First-principles data

cubic BaFeO3 [No. 221], -1.2% uniaxial strain along [111] by HSE -> calculated band gap 0.00 eV
Ir4MgSc [No. 216] by PBEsol+SOC -> calculated band gap 0.00 eV
Cu2CdSiS3Te [Cm] by HSE -> calculated band gap 1.74 eV
KLi4Rb3Te4 [No. 25] by r²SCAN -> calculated band gap 2.90 eV
C4H20B4Cl2N2O6 [No. 2], at 1 GPa by r2SCAN+D3(BJ) -> calculated band gap 4.29 eV
ordered CdS0.5Te0.5 [No. 160], R3m order with 50% unlike pairs by HSE -> calculated band gap 0.92 eV
Co5P2Y2 [No. 123], -3% biaxial strain in the (001) plane by GGA-PBEsol -> calculated band gap 0.00 eV
Ag2Cu4Ir [Imm2] by GGA-PBEsol -> calculated band gap 0.00 eV